DFT results

At the HSE06 on r2SCAN geometries level, the F-43m phase of ZnSe with In-for-Zn substitution at 6.25% of the Zn positions (doping level 1.4×10²¹ cm⁻³) (neutral dopants arranged periodically, fixed undoped r2SCAN cell, without spin-orbit interaction) (remark: not checked against measurements; unreliable, as the coarse k-mesh may polarize the carriers falsely; its carriers are neither clearly free nor bound) shows a valence band edge spin splitting (minority minus majority) of 0.038 eV.
According to HSE06 on r2SCAN geometries, GaN (space group P63mc) doped with 2.7×10²¹ cm⁻³ Pb (6.25% of the Ga sublattice) (neutral dopants arranged periodically, fixed undoped r2SCAN cell, without spin-orbit interaction) (remark: not checked against measurements; unreliable, as the coarse k-mesh may polarize the carriers falsely; its carriers are neither clearly free nor bound) has a valence band edge spin splitting (minority minus majority) of 0.122 eV.